First-principles data

When the reaction O-H* + HfCl4 → O-HfCl3* + HCl (first ligand exchange) on α-quartz SiO2(0001) with 9.7 geminal silanols per nm² (1.44 nm² cell) is calculated with r2SCAN+rVV10 (remark: not checked against measurements), the pre-reaction adsorption energy, negative when bound is -1.20 eV, the reaction energy after desorption of the gaseous product, relative to the separated reactants is -0.32 eV, the energy of reaction from isolated reactants to isolated products, at the best site identified is -0.64 eV, the reaction energy from separated reactants to adsorbed products, before desorption is -0.76 eV and the energy required to desorb the gaseous product is 0.44 eV. When the reaction O-H* + Ta(NtBu)(NEt2)3 → O-Ta(NtBu)(NEt2)2* + HNEt2 (first ligand exchange) on amorphous InGaZnO4 with an areal OH density of 6.9 groups/nm² (1.16 nm² cell) is calculated with HSE06-D3(BJ)//r2SCAN+rVV10 (remark: not checked against measurements; one patch of a glass that a learned potential made), the pre-reaction adsorption energy, negative when bound is -1.68 eV, the reaction energy after desorption of the gaseous product, relative to the separated reactants is -1.77 eV, the energy of reaction from isolated reactants to isolated products, at the best site identified is -2.45 eV and the reaction energy from separated reactants to adsorbed products, before desorption is -1.58 eV. When the reaction P(SiH3)3(g) + Cl* → P(SiH3)2* + SiH3Cl(g) (exchange with a surface group; the two bonds swap partners) at a surface Ge atom next to Ge on chlorine-passivated silicon (001) surface with 2×1 periodicity (2.36 nm² cell) is calculated with ωB97M-V//r2SCAN+rVV10 (remark: not checked against measurements), the pre-reaction adsorption energy, negative when bound is -0.39 eV, the reaction energy after desorption of the gaseous product, relative to the separated reactants is -0.46 eV and the reaction energy from separated reactants to adsorbed products, before desorption is -0.32 eV. We ran HSE06-D3(BJ)//r2SCAN+rVV10 with a CCSD(T) cluster correction on the reaction H(g) + Cl* → HCl(g) (abstraction by a radical) at a surface Si atom on Si(001)-(2×1):Cl at an in-plane strain of −1.5% (2.29 nm² cell) (remark: not checked against measurements) and found that its pre-reaction adsorption energy, negative when bound is -0.01 eV, its reaction energy after desorption of the gaseous product, relative to the separated reactants is -0.37 eV, its reaction energy from separated reactants to adsorbed products, before desorption is -0.58 eV and its energy required to desorb the gaseous product is 0.21 eV. We ran HSE06-D3(BJ)//r2SCAN+rVV10 on the etch step *AlCl + HCl(g) → *AlCl-Cl + H (on 1 Cl) (HCl splitting its H-Cl bond) on chlorinated α-Al2O3(0001), with 5.1 terminal Cl and 5.1 bridging OH per nm² (1.37 nm² cell) (remark: not checked against measurements) and found that its initial-state adsorption energy Ead (negative for binding) is -0.18 eV and its energy of the same dissociation (from the separated reactants to its lowest product found, which may be bonded otherwise than in the equation) is -0.16 eV. We ran r2SCAN+rVV10 on the etch step CHF3(g) → CHF2 (on 1 O and 1 Ti) + F (on 1 Ti) (CHF3 breaking its C-F bond) on bare TiO2 anatase (101) (1.16 nm² cell) (remark: not checked against measurements) and found that its binding energy of the reactant on the surface before reaction (negative if bound) is -0.52 eV and its E(product) − E(separated reactants) is -1.32 eV. We ran r2SCAN+rVV10 on the etch step CH3F(g) → CH3 (on 1 O) + F (on 1 Zr) (CH3F breaking its C-F bond) on m-ZrO2(-111), clean surface (1.33 nm² cell) (remark: not checked against measurements) and found that its binding energy of the reactant on the surface before reaction (negative if bound) is -0.74 eV and its E(product) − E(separated reactants) is -1.95 eV. We ran HSE06-D3(BJ)//r2SCAN+rVV10 on the reaction O-H* + ZrCl4 → O-ZrCl3* + HCl (first ligand exchange) on amorphous HfO2 with an areal OH density of 6.7 groups/nm² (1.19 nm² cell) (remark: not checked against measurements; one patch of a glass that a learned potential made) and found that its pre-reaction adsorption energy, negative when bound is -2.95 eV, its reaction energy after desorption of the gaseous product, relative to the separated reactants is -1.66 eV, its energy of reaction from isolated reactants to isolated products, at the best site identified is -1.69 eV, its reaction energy from separated reactants to adsorbed products, before desorption is -1.69 eV and its energy required to desorb the gaseous product is 0.03 eV.